First-principles data

At the DFT (r2SCAN) level, Zn2La3 (I4/mmm) shows a formation energy of -0.3 eV/atom.
According to MACE-MPA-0 (machine-learned potential), Ir4Ru (I4/m) has a formation energy of 0.0 eV/atom.
According to DFT (LDA), Ba2IrBiO6 (P-1) (remark: doubtful: it includes the strain energy of another functional's geometry) has a formation energy of -2.2 eV/atom.
At the PET-MAD-S 1.6 (machine-learned potential) level, Ga4Al4As6BiSb (Pm) shows a formation energy of -0.4 eV/atom.